Calculated properties

ordered Mg0.2Hg0.8Se(103) [I-4m2], Hg termination above Se, Hg, Se, Hg, Se and Hg and, on the other side, Se termination above Mg
functional: r²SCAN+rVV10
surface energy averaged over both terminations: 0.56 J/m2
mean surface stress (f_xx + f_yy)/2 (tension positive): -0.1 N/m

Sc5In2Te2(110) [Cmce], Sc termination above Sc and In and, on the other side, Sc termination above In
functional: r2SCAN meta-GGA
surface energy averaged over both terminations: 1.09 J/m2
mean surface stress (f_xx + f_yy)/2 (tension positive): 1.1 N/m

LaAl(001) [Cmcm], La2Al termination above Al and, on the other side, Al termination above La2Al
functional: r2SCAN meta-GGA
surface energy averaged over both terminations: 1.04 J/m2
mean surface stress (f_xx + f_yy)/2 (tension positive): 0.6 N/m

ScHf3Si4(012) [Pm], 2 Si termination above ScHf and, on the other side, 2 Si termination above 2 Hf
functional: r2SCAN meta-GGA
surface energy averaged over both terminations: 1.53 J/m2
mean surface stress (f_xx + f_yy)/2 (tension positive): 1.9 N/m

ZnS(10-10) [P63mc], Zn6S6 termination above Zn7S7 and, on the other side, Zn7S7 termination above Zn7S7
functional: r2SCAN meta-GGA
surface energy averaged over both terminations: 0.90 J/m2
energy of occupied surface states above the valence band maximum: 2.16 eV
mean surface stress (f_xx + f_yy)/2 (tension positive): -0.2 N/m

Ta3Ru5B2 [P4/mbm], (110) surface, ending in B over TaRu2 and, on the other side, ending in 2 Ru over Ta2Ru2B2
functional: r2SCAN meta-GGA
surface energy averaged over both terminations: 3.19 J/m2
mean surface stress (f_xx + f_yy)/2 (tension positive): 1.7 N/m

Zr5AgSn3(10-11) [P63/mcm], Ag termination above Zr and, on the other side, Zr termination above Sn
functional: r2SCAN meta-GGA
surface energy averaged over both terminations: 1.57 J/m2
mean surface stress (f_xx + f_yy)/2 (tension positive): 2.7 N/m

CaY4Ag5 [P4/mmm], (100) surface, ending in CaY4 over 5 Ag and, on the other side, ending in 5 Ag over CaY4
functional: r2SCAN meta-GGA
surface energy averaged over both terminations: 1.18 J/m2
mean surface stress (f_xx + f_yy)/2 (tension positive): 0.7 N/m

Pt4Zn3Al(101) [I4/mmm], Zn termination above Pt, Zn, Pt and Zn and, on the other side, Pt termination above Al
functional: r2SCAN meta-GGA
surface energy averaged over both terminations: 1.85 J/m2
mean surface stress (f_xx + f_yy)/2 (tension positive): 3.0 N/m

Pt4Si [P4/nmm], (001) surface, ending in 2 Pt over Si and, on the other side, ending in 2 Pt over 2 Pt and Si
functional: r2SCAN meta-GGA
surface energy averaged over both terminations: 1.92 J/m2
mean surface stress (f_xx + f_yy)/2 (tension positive): 3.6 N/m

Ca5Pd2Au(001) [I4/mcm], Au termination above 2 Ca and, on the other side, 2 Ca termination above CaPd2
functional: r2SCAN meta-GGA
surface energy averaged over both terminations: 0.59 J/m2
mean surface stress (f_xx + f_yy)/2 (tension positive): -0.7 N/m

Zr6FeGa2(11-20) [P-62m], Zr termination above 2 Zr and, on the other side, 2 Zr termination above FeGa2
functional: r2SCAN meta-GGA
surface energy averaged over both terminations: 1.65 J/m2
mean surface stress (f_xx + f_yy)/2 (tension positive): 1.1 N/m

Cu2In2Se3S [C2], (001) surface, ending in Cu over Se and, on the other side, ending in Se over In
functional: r2SCAN meta-GGA
surface energy averaged over both terminations: 0.45 J/m2
mean surface stress (f_xx + f_yy)/2 (tension positive): 0.0 N/m

A15 Mo3Sn [Pm-3n], (110) surface, ending in Sn over Mo and, on the other side, ending in Mo over Mo and Mo
functional: r2SCAN meta-GGA
surface energy averaged over both terminations: 2.48 J/m2
mean surface stress (f_xx + f_yy)/2 (tension positive): 4.6 N/m

V12CoAl3(010) [Pmmm], V termination above V4Al2 and, on the other side, V termination above V4CoAl
functional: r2SCAN meta-GGA
surface energy averaged over both terminations: 2.46 J/m2
mean surface stress (f_xx + f_yy)/2 (tension positive): 1.6 N/m

La2PtCu [Pmc21], (010) surface, ending in half a plane of LaCu over LaCu and, on the other side, ending in half a plane of LaCu over LaPt
functional: r2SCAN meta-GGA
surface energy averaged over both terminations: 0.97 J/m2
mean surface stress (f_xx + f_yy)/2 (tension positive): 1.0 N/m

ordered In0.25Ga0.75N(11-1) [Cm], InGaN2 termination above Ga2N2 and, on the other side, Ga2N2 termination above InGaN2
functional: r2SCAN meta-GGA
surface energy averaged over both terminations: 1.59 J/m2
mean surface stress (f_xx + f_yy)/2 (tension positive): -0.8 N/m

Ba4ZrO6(10-11) [R-3c], O termination above 2 Ba and, on the other side, Ba termination above O
functional: r2SCAN meta-GGA
surface energy averaged over both terminations: 0.81 J/m2
mean surface stress (f_xx + f_yy)/2 (tension positive): 0.6 N/m

GdNi4B [P6/mmm], (0001) surface, ending in GdNi2 over 3 Ni and, on the other side, ending in 3 Ni over GdB2
functional: r2SCAN meta-GGA
surface energy averaged over both terminations: 1.98 J/m2
mean surface stress (f_xx + f_yy)/2 (tension positive): 1.4 N/m

Sc2MgTi(101) [P4/mmm], Sc termination above Mg and, on the other side, Ti termination above Sc
functional: r2SCAN meta-GGA
surface energy averaged over both terminations: 1.37 J/m2
mean surface stress (f_xx + f_yy)/2 (tension positive): 0.9 N/m

Sc8Se(11-20) [P-62m], 2 Sc termination above Sc and, on the other side, Sc termination above Sc2Se
functional: r2SCAN meta-GGA
surface energy averaged over both terminations: 1.25 J/m2
mean surface stress (f_xx + f_yy)/2 (tension positive): 0.7 N/m

LaCuZn2(001) [Cmcm], a half layer of Zn termination above Zn and, on the other side, a half layer of Zn termination above LaCu
functional: r2SCAN meta-GGA
surface energy averaged over both terminations: 1.16 J/m2
mean surface stress (f_xx + f_yy)/2 (tension positive): 0.4 N/m

Cu2ZnGeTe3S [Cm], (001) surface, ending in half a plane of Cu over 2 Te and, on the other side, ending in half a plane of Cu over Te
functional: r²SCAN+rVV10
surface energy averaged over both terminations: 0.54 J/m2
mean surface stress (f_xx + f_yy)/2 (tension positive): -0.1 N/m

Ti3PtGa2 [P4/mmm], (001) surface, ending in Ga over Ti and Pt and, on the other side, ending in Ti over Ga, Ti and Pt
functional: r2SCAN meta-GGA
surface energy averaged over both terminations: 2.35 J/m2
mean surface stress (f_xx + f_yy)/2 (tension positive): -0.2 N/m

Zr4GaSi(110) [I422], 2 Zr termination above Zr and, on the other side, Zr termination above GaSi
functional: r2SCAN meta-GGA
surface energy averaged over both terminations: 2.16 J/m2
mean surface stress (f_xx + f_yy)/2 (tension positive): 1.7 N/m

Fe6Al2B(0001) [P-62m], Fe3Al2 termination above Fe3B and, on the other side, Fe3B termination above Fe3Al2
functional: r2SCAN meta-GGA
surface energy averaged over both terminations: 2.40 J/m2
mean surface stress (f_xx + f_yy)/2 (tension positive): 1.2 N/m

MnRhGe [Ima2], (110) surface, ending in Rh over Mn and, on the other side, ending in Mn over Rh
functional: r2SCAN meta-GGA
surface energy averaged over both terminations: 1.56 J/m2
mean surface stress (f_xx + f_yy)/2 (tension positive): 0.1 N/m

Sc2Cr4Al3C3 [C2/c], (110) surface, ending in C over Sc and, on the other side, ending in Sc over Al
functional: r2SCAN meta-GGA
surface energy averaged over both terminations: 2.31 J/m2
mean surface stress (f_xx + f_yy)/2 (tension positive): 0.8 N/m

Nd3Ni2Sn7 [Cmmm], (001) surface, ending in Nd2Sn3 over NdNi2Sn4 and, on the other side, ending in NdNi2Sn4 over Nd2Sn3
functional: r2SCAN meta-GGA
surface energy averaged over both terminations: 0.95 J/m2
mean surface stress (f_xx + f_yy)/2 (tension positive): 1.7 N/m

Fe2Al3Si(100) [Fd-3m], 4 Al termination above Al and, on the other side, Al termination above 2 Fe
functional: r2SCAN meta-GGA
surface energy averaged over both terminations: 1.69 J/m2
mean surface stress (f_xx + f_yy)/2 (tension positive): 0.8 N/m

Ca3Mn2Si3O12(001) [I41/a], a half layer of CaSi termination above O
functional: r²SCAN+U
surface energy averaged over both terminations: 1.43 J/m2
energy of occupied surface states above the valence band maximum: 0.33 eV
E_CBM − E_SS (lowest unoccupied surface state): 0.55 eV
mean surface stress (f_xx + f_yy)/2 (tension positive): 1.6 N/m

BeGeP2 [I-42d], (101) surface, ending in P over Be and, on the other side, ending in Be over P
functional: r2SCAN meta-GGA
surface energy averaged over both terminations: 1.45 J/m2
mean surface stress (f_xx + f_yy)/2 (tension positive): 1.7 N/m